Computed values

r2SCAN predicts that hexagonal Mg2CaBN3 (P63/mmc) has a mean atomic volume of 14.3 Å^3/atom.